Computed values

Ni2.25Pd0.75B (space group Pnma), random alloy
functional: r2SCAN meta-GGA
mean separation between nearest-neighbor nickel and boron atoms: 2.03 Å
mean separation between nearest-neighbor palladium and boron atoms: 2.16 Å

V0.75Ge0.25O2 (space group Pmma), random alloy
functional: r²SCAN+U
mean separation between nearest-neighbor vanadium and oxygen atoms: 1.93 Å
mean separation between nearest-neighbor germanium and oxygen atoms: 1.90 Å

TiC₀.₇₃₃N₀.₂₆₇ (space group Fm-3m), statistically disordered mixed crystal
functional: r2SCAN meta-GGA
mean separation between nearest-neighbor titanium and carbon atoms: 2.15 Å
mean separation between nearest-neighbor titanium and nitrogen atoms: 2.16 Å

CuIn0.733Sc0.267O2 (space group R-3m), random alloy
functional: r2SCAN meta-GGA
mean separation between nearest-neighbor indium and oxygen atoms: 2.18 Å
mean separation between nearest-neighbor scandium and oxygen atoms: 2.13 Å

(Y₀.₃₇₅Lu₀.₆₂₅)₂O₃ (space group Ia-3), statistically disordered mixed crystal
functional: r2SCAN meta-GGA
mean separation between nearest-neighbor yttrium and oxygen atoms: 2.27 Å
mean separation between nearest-neighbor lutetium and oxygen atoms: 2.24 Å

ZnSn₀.₃₇₅Si₀.₆₂₅P₂ (space group I-42d), statistically disordered mixed crystal
functional: r2SCAN meta-GGA
mean separation between nearest-neighbor tin and phosphorus atoms: 2.49 Å
mean separation between nearest-neighbor silicon and phosphorus atoms: 2.27 Å

Ti3Ga0.75Ge0.25C2 (space group P63/mmc), random alloy
functional: r2SCAN meta-GGA
mean separation between nearest-neighbor titanium and gallium atoms: 2.81 Å
mean separation between nearest-neighbor titanium and germanium atoms: 2.79 Å
average first-neighbour Ga–Ga interatomic distance: 3.06 Å
mean separation between nearest-neighbor gallium and germanium atoms: 3.10 Å
average first-neighbour Ge–Ge interatomic distance: 3.16 Å

Sc₀.₇₅La₀.₂₅Pd₃ (space group Pm-3m), statistically disordered mixed crystal
functional: r2SCAN meta-GGA
mean separation between nearest-neighbor scandium and palladium atoms: 2.83 Å
mean separation between nearest-neighbor lanthanum and palladium atoms: 2.92 Å